an O-vacancy center plus extra H in the near-interface region of the GeO2/Ge(001) structure (0.4 angstroms inside the GeO2 (amorphous) from interface 1) was studied in r2SCAN (remark: one site in one model; the passivant doesn't stay bonded at the defect; the same calculation in HSE06 missed its lab check), where its ε(+1/-1) − E_VBM, Ge equals 0.09 eV.
Within TASK, a germanium monovacancy near the interface of HfO2 with the (001) face of germanium (1.8 Å into the germanium beneath its HfO2-covered top (001) surface (interface 1), position bonded to 4 Ge) (remark: one site in one model; one charge is only metastable; the defect moves or rebonds away from this site; includes a wider rearrangement of the stack; the same calculation in HSE06 missed its lab check) is found to have an ε(+4/+3) − E_VBM, Ge of -0.28 eV and an ε(+3/+2) − E_VBM, Ge of -0.01 eV.